Task: estimate the r2SCAN result for tetragonal Pt3Si in P4/mbm.
Answer: resistivity times mean free path along worst axis 52.6 ×10⁻¹⁶ Ω m²

Q: What does r2SCAN give for La6CO3N2 in C2/m?
A: The resistivity times mean free path along worst axis is 21.4 ×10⁻¹⁶ Ω m².

Task: estimate the r2SCAN result for orthorhombic Zn4Ni4Sc3 in Immm.
Answer: resistivity times mean free path along worst axis 24.3 ×10⁻¹⁶ Ω m²

Q: What does r2SCAN give for rhombohedral Zn3CoZr2 in R-3m?
A: The resistivity times mean free path along worst axis is 18.2 ×10⁻¹⁶ Ω m² and the spin polarisation of current is -9 %.

Q: What does r2SCAN give for monoclinic AgPt8Rh2 in C2/m?
A: The resistivity times mean free path along worst axis is 10.8 ×10⁻¹⁶ Ω m² and the spin polarisation of current is 24 %.

Q: What does r2SCAN give for monoclinic Bi5O2S5 in C2/m?
A: The resistivity times mean free path along worst axis is 77.7 ×10⁻¹⁶ Ω m².

Q: What does r2SCAN give for hexagonal AuCuIrMg3Y3 in P-6?
A: The resistivity times mean free path along worst axis is 24.7 ×10⁻¹⁶ Ω m².

Task: estimate the r2SCAN result for CaLa3Ag4 in P4/mmm.
Answer: resistivity times mean free path along worst axis 15.6 ×10⁻¹⁶ Ω m²

Q: What does r2SCAN give for rhombohedral AuPd2Ba in R-3m?
A: The resistivity times mean free path along worst axis is 62.8 ×10⁻¹⁶ Ω m².

Q: What does r2SCAN give for orthorhombic GaPdCe in Pnma?
A: The resistivity times mean free path along worst axis is 27.4 ×10⁻¹⁶ Ω m² and the spin polarisation of current is -10 %.

Task: estimate the r2SCAN+rVV10 result for tetragonal In3Te in P4/mmm.
Answer: resistivity times mean free path along worst axis 39.0 ×10⁻¹⁶ Ω m²

Task: estimate the r2SCAN result for Y2Cu2SnSi in P-6m2.
Answer: resistivity times mean free path along worst axis 99.6 ×10⁻¹⁶ Ω m²

Task: estimate the r2SCAN result for CaPt3As in I4mm.
Answer: resistivity times mean free path along worst axis 17.4 ×10⁻¹⁶ Ω m²

Q: What does r2SCAN give for ScRh6Ge4 in P-6m2?
A: The resistivity times mean free path along worst axis is 26.7 ×10⁻¹⁶ Ω m².

Q: What does r2SCAN give for rhombohedral AlV2C in R3m?
A: The resistivity times mean free path along worst axis is 34.5 ×10⁻¹⁶ Ω m².

Q: What does r2SCAN give for tetragonal ZnCu4Mg5 in P4/mmm?
A: The resistivity times mean free path along worst axis is 11.0 ×10⁻¹⁶ Ω m².

Task: estimate the r2SCAN result for Cu3Au4Al in I4/mmm.
Answer: resistivity times mean free path along worst axis 9.39 ×10⁻¹⁶ Ω m²

Q: What does r2SCAN give for orthorhombic Ga3Ca2Sr in Cmmm?
A: The resistivity times mean free path along worst axis is 14.2 ×10⁻¹⁶ Ω m².

Q: What does r2SCAN give for LaMg4Ni2 in Cmmm?
A: The resistivity times mean free path along worst axis is 15.0 ×10⁻¹⁶ Ω m².

Task: estimate the r2SCAN result for SrZn4Ga2 in Cmmm.
Answer: resistivity times mean free path along worst axis 15.0 ×10⁻¹⁶ Ω m²

Q: What does r2SCAN give for orthorhombic Rh2NiBa2 in Immm?
A: The resistivity times mean free path along worst axis is 96.4 ×10⁻¹⁶ Ω m².

Task: estimate the r2SCAN+rVV10 result for tetragonal MnSr4As4 in P42/nmc.
Answer: resistivity times mean free path along worst axis 192 ×10⁻¹⁶ Ω m² and spin polarisation of current 100 %

Task: estimate the r2SCAN result for TiPt2Cu in I4/mmm.
Answer: resistivity times mean free path along worst axis 18.2 ×10⁻¹⁶ Ω m²

Q: What does r2SCAN give for PdCu2Zn5 in I4/mmm?
A: The resistivity times mean free path along worst axis is 10.0 ×10⁻¹⁶ Ω m².